First-principles data

Q: What does r2SCAN+rVV10 give for RbFeNbTe3 [P2_1/m]?
A: The Rb 4p PDOS per atom integrated over occupied states is 6.0, the barycentre of the filled part of the Rb 4p band referenced to the Fermi energy is -12.36 eV, the Fe 3d PDOS per atom integrated over occupied states is 6.7, the barycentre of the filled part of the Fe 3d band referenced to the Fermi energy is -3.02 eV, the Nb 4d PDOS per atom integrated over occupied states is 4.3 and the barycentre of the filled part of the Nb 4d band referenced to the Fermi energy is -2.73 eV.

Q: What does r2SCAN give for Y2NiSi3 [Fmmm]?
A: The Y 4d PDOS per atom integrated over occupied states is 2.2, the barycentre of the filled part of the Y 4d band referenced to the Fermi energy is -2.58 eV, the Ni 3d PDOS per atom integrated over occupied states is 8.9, the barycentre of the filled part of the Ni 3d band referenced to the Fermi energy is -2.17 eV, the Si 3p PDOS per atom integrated over occupied states is 3.0 and the barycentre of the filled part of the Si 3p band referenced to the Fermi energy is -3.48 eV.

Task: estimate the r2SCAN+U result for MoSb4O12 [I4/mmm].
Answer: O 2p PDOS per atom integrated over occupied states 5.0 and centroid of the occupied O 2p PDOS (E_VBM = 0) -2.54 eV

Q: What does r2SCAN+U give for SrFeO3 [C2221]?
A: The Fe 3d PDOS per atom integrated over occupied states is 5.6, the centroid of the occupied Fe 3d PDOS (E_VBM = 0) is -5.83 eV, the O 2p PDOS per atom integrated over occupied states is 5.1 and the centroid of the occupied O 2p PDOS (E_VBM = 0) is -2.67 eV.

Task: estimate the r2SCAN+rVV10 result for Tl2Ag2UTe4 [C2/m].
Answer: U 5f PDOS per atom integrated over occupied states 3.0, centroid of the occupied U 5f PDOS (E_VBM = 0) -0.66 eV, Te 5s PDOS per atom integrated over occupied states 1.7, centroid of the occupied Te 5s PDOS (E_VBM = 0) -10.91 eV, Te 5p PDOS per atom integrated over occupied states 4.4 and centroid of the occupied Te 5p PDOS (E_VBM = 0) -2.31 eV

Q: What does r2SCAN+rVV10 give for Sr2GaSbSe5 [Cmc2_1]?
A: The Ga 4s PDOS per atom integrated over occupied states is 1.1, the centroid of the occupied Ga 4s PDOS (E_VBM = 0) is -7.43 eV, the Ga 4p PDOS per atom integrated over occupied states is 1.8, the Sb 5s PDOS per atom integrated over occupied states is 1.9, the centroid of the occupied Sb 5s PDOS (E_VBM = 0) is -8.17 eV and the Sb 5p PDOS per atom integrated over occupied states is 2.4.

Task: estimate the r2SCAN result for Ca2Rh3ZnGa4 [P-4m2].
Answer: Ga 4p PDOS per atom integrated over occupied states 2.4 and barycentre of the filled part of the Ga 4p band referenced to the Fermi energy -2.98 eV

Q: What does r2SCAN give for Ca5Ni6Ge6 [Im-3m]?
A: The Ni 3d PDOS per atom integrated over occupied states is 9.0, the barycentre of the filled part of the Ni 3d band referenced to the Fermi energy is -1.78 eV, the Ge 4s PDOS per atom integrated over occupied states is 1.6, the barycentre of the filled part of the Ge 4s band referenced to the Fermi energy is -8.83 eV, the Ge 4p PDOS per atom integrated over occupied states is 3.5 and the barycentre of the filled part of the Ge 4p band referenced to the Fermi energy is -3.06 eV.